{"compound": "TlCdCl3", "space_group": "Pnma, No. 62", "system": "ion: Cl, by: vacancy, directions: 3", "method": "r2SCAN+rVV10 (on a learned potential's structures, which DFT didn't relax again where its forces were small, with any size correction from that potential's own relaxations)", "3D percolation barrier for vacancy-mediated Cl migration [eV]": 0.32}